## Ru2Cu2Zn3Cd (Fmmm), (001) biaxial strain, ε = -1%
SevenNet-0 (machine-learned potential) results
remark: doubtful: it relaxed to a cell whose proportions differ from the given one's by over 8%
lowest ω_opt(Γ) (< 0 if imaginary): 29.76 1/cm

## Li2InGaSe4 (I-4), at 8 GPa
r2SCANh results
calculated VBM–CBM gap: 3.40 eV

## CuAl7 (Fmmm)
r2SCAN+SOC results
volume: 15.3 Å3/atom

## zinc-blende CdSe
PBEsol results
largest normal-mode wavenumber at the simulation cell's Brillouin-zone center: 166.7 1/cm